First-principles data

Formula, Case, Functional, Remark, "Reaction energy including product desorption, relative to the separated reactants [eV]"
a-HfO2 with a surface OH coverage of 6.7 per nm², "reaction O-H* + HfCl4 → O-HfCl3* + HCl at a full inhibitor layer of phenylphosphonic acid (bound by PhPO3H2 + OH* → PC6H5O3* + H* + H2O; 3.3 per nm²), less one molecule per cell,, surface cell area 1.19 nm²", HSE06-D3(BJ)//r²SCAN+rVV10, not checked against measurements; one patch of a glass that a learned potential made, -0.82